{"formula": "MoNi14V", "sg": "Imm2, orthorhombic", "xc": "r²SCAN+rVV10", "heat of formation [eV per atom]": 0.01}
{"formula": "BiSbSnTe4", "sg": "P2/m, monoclinic", "case": "free-standing 2D crystal, 1 layer", "xc": "rev-vdW-DF2", "remark": "doubtful: it includes the strain energy of another functional's geometry", "heat of formation [eV per atom]": -0.16}
{"formula": "ordered Ga0.75Al0.25P0.75Sb0.25", "sg": "R3m, rhombohedral", "xc": "hybrid DFT (HSE06)", "heat of formation [eV per atom]": -0.44}
{"formula": "ordered InP0.4As0.6", "sg": "I-4m2, tetragonal", "xc": "PET-OMat-S+D3(BJ) (machine-learned potential)", "heat of formation [eV per atom]": -0.17}
{"formula": "AgAl2CuTe4", "sg": "I-42m, tetragonal", "xc": "SOGGA", "heat of formation [eV per atom]": -0.22}
{"formula": "Cr2Fe5", "sg": "I4/mmm, tetragonal", "xc": "DFT (r2SCAN)", "heat of formation [eV per atom]": 0.14}
{"formula": "Fe4GaTi3", "sg": "P4/mmm, tetragonal", "xc": "MACE-MPA-0 (machine-learned potential)", "heat of formation [eV per atom]": -0.36}
{"formula": "MgYCuP2", "sg": "P3m1", "xc": "r²SCAN+D3(BJ)", "heat of formation [eV per atom]": -1.08}
{"formula": "HfNiGe", "sg": "F-43m", "xc": "DFT (PBEsol)", "heat of formation [eV per atom]": -0.79}
{"formula": "Bi2Cu2O2SSe", "sg": "P4mm, tetragonal", "case": "free-standing 2D crystal, 1 layer", "xc": "SOGGA", "remark": "doubtful: it includes the strain energy of another functional's geometry", "heat of formation [eV per atom]": -0.53}
{"formula": "La3Al3TlSn2", "sg": "Cm", "xc": "DFT (r2SCAN)", "heat of formation [eV per atom]": -0.62}
{"formula": "PtSe8Sn2Ta", "sg": "Pm, monoclinic", "case": "free-standing 2D crystal, 1 layer", "xc": "HSE06+D3(BJ)", "remark": "doubtful: it includes the strain energy of another functional's geometry", "heat of formation [eV per atom]": -0.35}
{"formula": "Ba3Ga2GeSi", "sg": "C2/c, monoclinic", "xc": "DFT (r2SCAN)", "heat of formation [eV per atom]": -0.62}
{"formula": "Cl2PtTe", "sg": "P-1, triclinic", "xc": "r²SCAN+rVV10", "heat of formation [eV per atom]": -0.64}
{"formula": "BaO3", "sg": "Aea2, orthorhombic", "xc": "hybrid DFT (HSE06)", "heat of formation [eV per atom]": -1.41}
{"formula": "LaMgPt", "sg": "P4/nmm, tetragonal", "xc": "hybrid DFT (HSE06)", "remark": "doubtful: it includes the strain energy of another functional's geometry", "heat of formation [eV per atom]": -0.95}